- Fe₁₅Pd [Pm3̄m, #221]: GGA-PBEsol density of states within about 0.4 eV of the Fermi level 0.958 states/eV per atom, spin polarisation near the Fermi level 14.25 %, largest spin moment on one atom 2.402 μB
- Ge₅Si₂C [Pm, #6], Ge_C⁰ defect, supercell size: 32 atoms, reference: pure elements: PET-MAD-S 1.6 (machine-learned potential) formation energy -2.17 eV
- Y3AsS2 [Immm], (100) surface, 3.9 Å film: rev-vdW-DF2 (remark: doubtful: it includes the strain energy of another functional's geometry) surface energy 1.30 J/m2
- BaAu₂Sn [P6₃/mmc, #194], Pb_Sn defect, sublattice concentration 1/8: r²SCAN substitution energy 0.29 eV
- Y₂ZrP₃ [I4/mmm, #139], (100) slab, 5.8 Å thin film: GGA-PBEsol surface energy 1.69 J/m2
- Fe₂Pt₉Zn [P4/mmm, #123], Pt_Zn⁰ defect, supercell size: 48 atoms: r²SCAN+rVV10 density of states within about 0.4 eV of the Fermi level 0.737 states/eV per atom, spin polarisation near the Fermi level -8.08 %, largest spin moment on one atom 3.579 μB
- Ga₂Te₅ [Cmc2₁, #36], freestanding sheet, 2-layer slab: HLE16 (remark: doubtful) ionization energy 6.07 eV
- Rb2OsF2Br4 [C2/m], V substituting for Os, 1 in 4: r²SCAN+D3(BJ)-ATM (remark: doubtful: it includes the strain energy of another functional's geometry) substitution energy -4.47 eV
- Ti₂NbIn [Fm3̄m, #225], (110) slab, 4.6 Å thin film: HSE calculated band gap 0.00 eV
- Y₂ZnAl [Amm2, #38], Li_Zn defect, sublattice concentration 1/6: HSE density of states within about 0.4 eV of the Fermi level 0.721 states/eV per atom
- FrAgS [Cmcm, #63], (100) slab, 10.7 Å thin film: GGA-PBEsol ionization energy 4.17 eV
- TiRhPtAu [I4̄m2, #119], Li_Au defect, sublattice concentration 1/8: HSE density of states within about 0.4 eV of the Fermi level 0.360 states/eV per atom
- Mg₈AuAl₂ [Immm, #71], (001) slab, 7.1 Å thin film: GGA-PBEsol surface energy 0.83 J/m2
- TiPtAu [P4/nmm], (110) surface, 9.5 Å film: HSE work function 4.79 eV
- CuGaAl [P4/nmm, #129], (100) slab, 22.4 Å thin film: optB88-vdW (remark: doubtful: it includes the strain energy of another functional's geometry) surface energy 1.16 J/m2
- Mg₃BN₃ [P4/mmm, #123]: DD-RSH-CAM calculated widest gap near the Fermi level 1.800 eV, calculated gap between filled and empty levels 1.800 eV
- LiMnCl3 [R-3]: SevenNet-0 (machine-learned potential) shear modulus (Hill average) 5.70 GPa, Young's modulus (Hill average) 15.46 GPa, elastic constant C11 38.03 GPa, elastic constant C12 14.82 GPa, elastic constant C13 6.55 GPa, elastic constant C33 32.24 GPa
- K₂CdGeSe₄ [I4̄2m, #121]: HSE formation energy -0.91 eV/atom
- Sc₂ZnAl₂ [P4/mbm, #127], (100) slab, 9.8 Å thin film: SG4 work function 3.45 eV
- ordered Hf₀.₅Ti₁.₅Cu [P4mm, #99], V_Ti⁰ defect (12-fold site), supercell size: 24 atoms: GGA-PBEsol density of states within about 0.4 eV of the Fermi level 0.896 states/eV per atom
- In3GaTeSe2S [Pm]: PET-OMAD-S+D3(BJ) (machine-learned potential) bulk modulus 33 GPa
- SrAu₅Zn, (100)-oriented slab, thickness ≈ 11 Å, Pd substituted for the outermost Au: HSE (remark: doubtful) density of states within about 0.2 eV of the Fermi level 0.297 states/eV per atom
- PbSn₂S₃ [P3̄m1, #164], (112̄0) slab, 4.1 Å thin film: HSE calculated smallest direct gap 2.213 eV
- HfZr₂PtTe₈ [P3m1, #156], Bi_Te defect (site 3 of 8), sublattice concentration 1/32: HSE06+D3(BJ) substitution energy 1.65 eV